At the optB88-vdW//rev-vdW-DF2 level, the reaction BHF2* → BHF* + F* on Mo(321) (remark: the same calculation in rev-vdW-DF2 missed its lab check) shows an activation barrier from the adsorbed reactant of 0.14 eV and an energy of the transition state relative to the gas-phase reactant of -1.01 eV.
At the rev-vdW-DF2 level, the reaction Al(hfac)Cl2* → Al(hfac)Cl* + Cl* on Al-terminated θ-CuAl2(001) (hfac: hexafluoroacetylacetonate) (remark: this method missed its lab check) shows an activation barrier from the adsorbed reactant of 0.37 eV and an energy of the transition state relative to the gas-phase reactant of -2.25 eV.